[r2SCAN+rVV10] ScB₃S₆ [P-31c]: mean atomic volume = 22.5 Å3/atom
[hybrid DFT (HSE06)] GaKH₄ [Pnma]: theoretical electronic band gap = 6.24 eV
[r2SCAN+U] TiCrPt₂O₆ [Pm]: mean atomic volume = 10.9 Å3/atom
[DFT (r2SCAN)] ReTaBaNaO₆(210) slab [P4₂/mmc] (remark: may be polar): γ_surf = 1.37 J/m^2
[r2SCAN+rVV10] Mo₃O₄F₄ [P3m1]: ρ = 5.03 g/cm^3, energy above the lowest-energy combination of other phases = 67 meV/atom, cohesive energy of the solid = 5.33 eV atom⁻¹
[DFT (r2SCAN)] TiGaBa₃N₄ [P1]: ρ = 5.57 g/cm^3, energy above the lowest-energy combination of other phases = 11 meV/atom, cohesive energy of the solid = 4.71 eV atom⁻¹
[r2SCAN+U] NiCu₃O₆ [C2]: enthalpy of formation = -0.63 eV atom⁻¹
[PBEsol+DMFT at 300 K with a fixed double counting] CrFe2P3 [Pnma], double counting: fixed, bands: pbesol, kelvin: 300: DMFT magnetic-ion character of the band-edge states (lesser of the two edge values, 0 if there is no gap or a broad band defines it) = 0.00 %